DFT results

DD-PBE0 on HSE06 geometries gives a nearest-neighbor Sc_Hf–Sc_Hf pair in ordered Hf0.5Zr0.5O2 (Pc, monoclinic) (polar orthorhombic phase, Hf and Zr in alternate (001) planes, charge -1, spin 1/2, about C1 symmetry, nucleus: Sc with 7 O at 2.11 to 2.31 Å, part of the defect, 2.15 Å from the atom with the most spin) (remark: transition-metal guests' couplings missed their lab check; this charge is never the stable one) a Fermi contact hyperfine coupling of ⁴⁵Sc of -15.3 MHz and an axial anisotropic part b of the scandium-45 hyperfine tensor (A∥ = a + 2b) of -0.31 MHz.